[DFT-PBEsol] tetragonal Cu2NiPt [I4/mmm], Ni_{Cu}^{×} defect, simulation box of 32 atoms (remark: doubtful): total spin magnetic moment of the cell = 2.617 μB
[DFT-r2SCAN] tetragonal Nb5S4 [I4/m], (101) slab, 6.2 Å thick film: computed bandgap energy = 0.0 eV
[DFT-PBEsol] GaRuSr, (101) slab, thickness ≈ 8 Å, indices referred to the ordered cell, Al substituted for the outermost Ga: vacuum work function = 3.7 eV
[DFT-HSE06] YVOSe2 [C2/m]: electronic density of states near the Fermi level (within about 0.4 eV) = 0.019 states/eV per atom, largest on-site spin moment = 1.929 μB
[DFT-r2SCAN] orthorhombic PtPd2Ge2 [Cmc21], (010) slab, 6.8 Å thick film: vacuum work function = 4.5 eV
[DD-r2SCANH] trigonal ordered InTe0.375Se0.5S0.125 [P3m1]: computed largest energy gap near the Fermi level = 1.071 eV, computed HOMO-LUMO gap = 1.071 eV
[DFT-PBEsol] La3AlGa4SnO14 [P3] (remark: doubtful): hole effective mass (harmonic mean over directions) = 3.621 mₑ
[DFT-r2SCAN] rhombohedral CrAuTe2 [R-3m], (10-10) slab, 3.4 Å thick film: vacuum work function = 5.2 eV
[MACE-MPA-0 (machine-learned potential)] tetragonal SnLaO [P4/nmm], (100) slab, 8.1 Å thick film: surface energy per unit area = 0.6 J m⁻²
[HSE03] Sr2Ir4AlGe3 [P-4m2], neutral Ir vacancy (site 1 of 3), 30-atom cell: electronic density of states near the Fermi level (within about 0.4 eV) = 0.416 states/eV per atom
[mBJ] Ba2TeS4 [P21/m], Se substituting for S (site 1 of 3), 1 in 16: computed largest energy gap near the Fermi level = 1.964 eV, computed HOMO-LUMO gap = 1.964 eV
[DFT-HSE06] rhombohedral Ga4InN2As3 [R3m], (11-20) slab, 3.7 Å thick film: ionization potential (IP) = 5.9 eV
[DFT (LDA)] tetragonal ordered LaNi2In0.5Ga1.5 [P-4m2], Ga_{Ni}^{×} defect (site 2 of 3), simulation box of 30 atoms: electronic density of states near the Fermi level (within about 0.4 eV) = 0.734 states/eV per atom
[DFT-HSE06] hexagonal Fe6ZrP4 [P-6m2], V_{Fe}^{×} defect (4-fold site), 33-atom cell, μ_i = μ_i(pure element) (remark: doubtful: it includes the strain energy of another functional's geometry): energy of formation = 0.3 eV
[DFT (LDA)] Pb3Sn2Se2Te3 [C2/m], (110) surface, 8.3 Å film: electron affinity (EA) = 4.1 eV
[DFT-r2SCAN] tetragonal ScYN2 [I41/amd], (001) slab, 11.6 Å thick film: ionization potential (IP) = 3.4 eV
[HISS] monoclinic Ba6O5F [C2/m], (010) slab, 5.8 Å thick film: vacuum work function = 2.0 eV
[v2-sregTM] tetragonal CuSr2Ba2 [P4/mmm], Au_{Cu} defect, with 12.5% gold: electronic density of states near the Fermi level (within about 0.4 eV) = 1.136 states/eV per atom
[optB88-vdW] tetragonal Al2RhFe [P4/mmm], (110) slab, 8.2 Å thick film (remark: doubtful: it includes the strain energy of another functional's geometry): surface energy per unit area = 2.2 J m⁻²
[DFT-HSE06] orthorhombic Al2GeSe [Pmmm]: computed bandgap energy = 0.0 eV
[r2SCAN+D3(BJ)-ATM+SOC] monoclinic ZnBa2NAs [P21/m] (remark: doubtful: it includes the strain energy of another functional's geometry): E_f = -1.0 eV atom⁻¹
[MS-B86bl] tetragonal Zn5Zr4Ca [P4/mmm]: electronic density of states near the Fermi level (within about 0.2 eV) = 0.408 states/eV per atom
[DFT-HSE06] HgTl, (110) film, about 11 Å thick (remark: doubtful): vacuum work function = 3.8 eV
[r2SCAN+D3(BJ)-ATM] tetragonal BaLi2GeO4 [I-42m], (100) slab, 8.1 Å thick film: computed smallest direct gap = 3.450 eV